DFT results

ZnSe in P3m1 by r2SCAN -> crystallographic density D$_{x}$ 5.270 g/cm3, average nearest-neighbour interatomic distance 2.453 Å, length of lattice vector a 4.003 Å, c 26.23 Å, average distance from the Se site to its 4 nearest neighbors 2.454 Å [measured: ZnSe (F-43m): density 5.26 g/cm³ (300 K)]
B$_{4}$As$_{3}$P in P$\bar{4}$3m by r2SCAN -> crystallographic density D$_{x}$ 4.716 g/cm3, average nearest-neighbour interatomic distance 2.018 Å, length of lattice vector a 4.722 Å, average distance between P and its 4 nearest neighbours 1.991 Å, average distance between As and its 4 nearest neighbours 2.063 Å